Simulation summary

## individual Ca atom on a free-standing 1H-MoSe2 monolayer in which O occupies one Se site of the upper Se plane, at the energy maximum along the penetration reaction coordinate
r2SCAN+rVV10 results
deformation energy of the sheet: 6.33 eV

## one H atom on free-standing single-layer 1H-MoS2 bearing one top-face O-for-S substitution, activated complex for permeation
r2SCAN+rVV10 results
deformation energy of the sheet: 0.45 eV
net spin moment: 1 μB